{"formula": "Sr2HfTaO6", "sg": "#225", "xc": "r2SCAN meta-GGA", "absorption of a small sphere in water (400 to 700 nm) [μm²/μm³]": 5.6, "absorption of a small sphere in water (700 to 1350 nm) [μm²/μm³]": 39}
{"formula": "LiAgCaBr4", "sg": "#74", "xc": "r²SCAN+rVV10", "volume [Å³/atom]": 27.7}
{"formula": "Rb3Mo10O30", "sg": "C2/m", "xc": "r²SCAN+U", "energy of formation [eV/atom]": -2.01}
{"formula": "ordered SrMg0.5Zn1.5Si2", "sg": "#115", "xc": "r2SCAN meta-GGA", "plasma frequency [eV]": 4.64, "rms Fermi velocity [×10⁵ m/s]": 9.34, "resistivity times mean free path [×10⁻¹⁶ Ω m²]": 23.3, "lowest plasma frequency [eV]": 1.48, "highest plasma frequency [eV]": 5.59, "resistivity times mean free path along best axis [×10⁻¹⁶ Ω m²]": 16.4}
{"formula": "Ni6BAs2", "sg": "P-62m", "xc": "r2SCAN meta-GGA", "states at the Fermi level per eV per atom of its element (Ni 3d)": 0.26, "states at the Fermi level per eV per atom of its element (B 2p)": 0.081, "states at the Fermi level per eV per atom of its element (As 4s)": 0.064, "states at the Fermi level per eV per atom of its element (As 4p)": 0.19}
{"formula": "Hf3Rh5", "sg": "#65", "xc": "r2SCAN meta-GGA", "reflectance (450 nm) [%]": 47, "reflectance (550 nm) [%]": 51, "reflectance (633 nm) [%]": 53, "reflectance (650 nm) [%]": 54}
{"formula": "Ti(PO4)F", "sg": "#15", "xc": "r2SCAN meta-GGA", "mean Bader charge (Ti) [e]": 2.49, "mean Bader charge (P) [e]": 3.91, "mean Bader charge (O) [e]": -1.43, "mean Bader charge (F) [e]": -0.70}
{"formula": "Mn5CuAl6", "sg": "#65", "xc": "r2SCAN meta-GGA", "plasma frequency [eV]": 3.46, "rms Fermi velocity [×10⁵ m/s]": 4.21, "resistivity times mean free path [×10⁻¹⁶ Ω m²]": 18.8, "lowest plasma frequency [eV]": 2.81, "highest plasma frequency [eV]": 4.03, "resistivity times mean free path along best axis [×10⁻¹⁶ Ω m²]": 16.0}
{"formula": "CrPd5As", "sg": "#123", "xc": "r2SCAN meta-GGA", "states at the Fermi level [per eV per atom]": 0.53}
{"formula": "LuSeCl", "sg": "#59", "xc": "r²SCAN + SOC", "valence spin splitting [meV]": 0.00, "valence spin splitting coefficient α [eV Å]": 0.00, "conduction spin splitting [meV]": 0.00, "conduction spin splitting coefficient α [eV Å]": 0.00}
{"formula": "Ta2PtSe2S4", "sg": "C2/m", "xc": "r²SCAN+rVV10", "wavelength (dip in reflectance) [nm]": 700, "reflectance (dip in reflectance) [%]": 28}
{"formula": "RbBaPdF6", "sg": "Imma", "xc": "r2SCAN meta-GGA", "electrons per atom (filled shells, Rb 4p)": 6.0, "band centre from the valence band top (filled shells, Rb 4p) [eV]": -8.79, "electrons per atom (filled shells, Ba 5p)": 5.9, "band centre from the valence band top (filled shells, Ba 5p) [eV]": -10.31, "electrons per atom (filled shells, Pd 4d)": 7.9, "band centre from the valence band top (filled shells, Pd 4d) [eV]": -2.90}
{"formula": "Cr3W(PO4)6", "sg": "P1", "xc": "HSE06 hybrid DFT", "calculated band gap [eV]": 2.06}
{"formula": "TlPa2S5", "sg": "I4/mcm", "xc": "r²SCAN+rVV10", "sizes of spin moments (with spin-orbit coupling, Pa) [μB]": 0.38, "net spin moment (with spin-orbit coupling) [μB per formula unit]": 0.98}
{"formula": "ScPTe", "sg": "Pmmn", "xc": "r²SCAN+rVV10", "reflectance (450 nm) [%]": 42, "reflectance (550 nm) [%]": 32, "reflectance (633 nm) [%]": 38, "reflectance (650 nm) [%]": 40}
{"formula": "Ti5H6", "sg": "#71", "xc": "r2SCAN meta-GGA", "electrons per atom (filled shells, Ti 3d)": 3.0, "band centre from the Fermi level (filled shells, Ti 3d) [eV]": -1.88, "electrons per atom (filled shells, H 1s)": 1.2, "band centre from the Fermi level (filled shells, H 1s) [eV]": -6.33}